Simulation summary

rhombohedral calcium silver manganese bromide (CaAg2MnBr6) (space group R-3, no. 148)
functional: r2SCAN+U+rVV10
n-type DOS effective mass: 0.32 mₑ
CB effective density of states at 300 K: 4.5e+18 cm⁻³
ΔE to next CB (same spin): 0.49 eV
hole effective mass mp*: 5.3 mₑ
hole density-of-states effective mass: 11 mₑ
effective valence band density of states (300 K): 9.5e+20 cm⁻³

Sc2VRu5Si2 (space group P4/mbm)
functional: DFT (r2SCAN)
worst-axis ρ0λ: 45.0 ×10⁻¹⁶ Ω m²

tetragonal CrRh2Au intermetallic (space group P4/mmm, no. 123)
functional: DFT (r2SCAN)
Cr 3d partial density of states at the Fermi level per eV per Cr atom: 0.62
Rh 4d partial density of states at the Fermi level per eV per Rh atom: 0.95
Au 5d partial density of states at the Fermi level per eV per Au atom: 0.19

tetragonal ZrRh4Zn2Ga intermetallic (space group P4/mmm, no. 123)
functional: DFT (r2SCAN)
interband contribution to ε2 at 3 eV: 18
interband contribution to ε2 at 5 eV: 9.1

monoclinic calcium copper oxide (CaCuO2) (space group P2_1/m, no. 11)
functional: hybrid DFT (HSE06)
theoretical band gap: 3.02 eV
measured: CaCuO2 (P4/mmm): band gap = 1.5 eV

monoclinic La2Y3Pt4 intermetallic (space group P2_1/c, no. 14)
functional: DFT (r2SCAN)
volume: 24.6 A^3/atom

cubic potassium yttrium neptunium oxide (K4YNp3O12) (space group Im-3m, no. 229)
functional: DFT (r2SCAN)
shortest Np–O distance: 2.00 angstrom
shortest Y–O distance: 2.26 angstrom
shortest K–O distance: 3.01 angstrom

Te2SeO7 (space group Pmn21)
functional: r2SCAN+rVV10
modulus of rigidity: 20.4 GPa
Young modulus: 51.2 GPa
Poisson's ratio (μ): 0.26
ρ_calc: 4.92 g cm⁻³
incompressibility K: 34.3 GPa
universal anisotropy index (5G_V/GR + KV/KR − 6): 0.76
measured: density = 4.85 g/cm³ (X-ray diffraction)

tetragonal cesium potassium cadmium iodide (CsK2CdI5) (space group I4/mcm, no. 140)
functional: r2SCAN+rVV10
volume: 41.8 A^3/atom

Gd4Zr3O12 (space group P-1)
functional: r2SCAN shifted to the HSE06 gap
threshold energy for direct absorption of 1 per micrometer: 5.79 eV
theoretical absorption threshold measured from the band-gap energy: 0.15 eV
threshold energy for direct absorption of 10 per micrometer: 6.22 eV
direct contribution to the absorption coefficient at 589 nm: 0.00 per μm
theoretical maximum power conversion efficiency of a 0.5 μm thick solar cell from direct absorption: 0.0 %

TiCoGa5 (space group P4/mmm)
functional: DFT (r2SCAN)
CIE 1976 lightness: 76
a*: 0.00
CIELAB b* (+ yellow, − blue): -2
chroma C*: 2

monoclinic calcium chromium titanium oxide (Ca2CrTiO6) (space group P2_1/c, no. 14)
functional: hybrid DFT (HSE06)
largest unsigned sphere-projected magnetic moment among chromium sites: 1.67 μB

Y2Ir3AuSi4 (space group P-4m2)
functional: DFT (r2SCAN)
volume-normalized absorption cross section of a small nanosphere in water (400–700 nm): 24 μm²/μm³
volume-normalized absorption cross section of a small nanosphere in water (700–1350 nm): 5.7 μm²/μm³

Ta3Ru5 (space group Cmmm)
functional: DFT (r2SCAN)
free-carrier plasma energy without interband screening: 4.48 eV
smallest principal value of unscreened ħω_p: 3.91 eV
first (lowest) plasmon energy: 11.32 eV
solar absorptance of an opaque sample: 41 %
daylight transmittance of a 10 nm film: 13 %
hyperbolic window width: 0.00 eV

NaNpCl5 (space group C2/c)
functional: r2SCAN+U
volume: 31.2 A^3/atom

tetragonal CaYRhAg intermetallic (space group P4mm, no. 99)
functional: DFT (r2SCAN)
volume: 22.2 A^3/atom